compound  system  theory  Rh–C distance in the transition state, breaking bond [Å]  magnitude of the imaginary vibrational wavenumber at the saddle point, slab kept rigid [cm⁻¹]  q_ads(TS), net Bader charge [e]  ZPVE correction to the forward barrier height [eV]
transfer of CO from Rh(acac)(CO)2* to the surface, forming Rh(acac)(CO)* and CO*, on Rh(100)  acac: acetylacetonate  rev-vdW-DF2  2.75  76  -0.80  -0.01